DFT results

When triclinic WY2BaTe6 [P-1] is calculated with r2SCAN, the cell volume per atom is 36.7 Å3/atom. We ran r2SCAN on orthorhombic In2SiO5 [Pnma] and found that its ρ_calc is 5.39 g/cm³, its formation energy ΔEcp relative to the most competing phases is 50 meV atom⁻¹ and its atomization energy per atom is 5.21 eV/atom. When monoclinic NbNiO4 [C2/m] is calculated with r2SCAN (remark: the magnetic order is undecided), the net spin moment is 0.17 μ_B/atom. We ran r2SCAN+U+rVV10 on elpasolite MoNaCs2Cl6 and found that its net spin moment is 0.00 μ_B/atom. When SrW5Ge3 [P-1] is calculated with r2SCAN, the ρ_calc is 11.62 g/cm³, the formation energy ΔEcp relative to the most competing phases is 106 meV atom⁻¹, the atomization energy per atom is 6.00 eV/atom and the density of states at the Fermi level is 0.35 per eV per atom. When Hg9(AsO4)4 [R3c] is calculated with HSE06, the computed band gap is 3.05 eV. When monoclinic SnGeSiS6 [P21/c] is calculated with r2SCAN+rVV10, the formation energy from the elements is -0.54 eV/atom. When monoclinic Ta7C [C2/m] is calculated with r2SCAN, the cell volume per atom is 16.5 Å3/atom. We ran r2SCAN on monoclinic Al2MgSiO6 [P2/c] and found that its cell volume per atom is 9.6 Å3/atom. We ran r2SCAN+U on hexagonal CoNi2O3 [P63/mmc] and found that its ρ_calc is 6.64 g/cm³ and its formation energy ΔEcp relative to the most competing phases is 31 meV atom⁻¹. We ran r2SCAN on Mo2GaB2 [Cmmm] and found that its net spin moment is 0.00 μ_B/atom. When orthorhombic BeCu2O4 [Pnma] is calculated with HSE06, the computed band gap is 1.84 eV. When orthorhombic Ru2CaO6 [Pnma] is calculated with HSE06, the computed band gap is 1.43 eV. We ran r2SCAN+rVV10 on orthorhombic TaCsS3 [Cmc21] and found that its ρ_calc is 4.89 g/cm³, its formation energy ΔEcp relative to the most competing phases is -42 meV atom⁻¹ and its atomization energy per atom is 5.04 eV/atom. When tetragonal Fe2BaO4 [I41/a] is calculated with HSE06, the computed band gap is 2.10 eV. We ran r2SCAN+U on triclinic Mn3Na6Si2O10 [P1] and found that its computed band gap is 1.79 eV.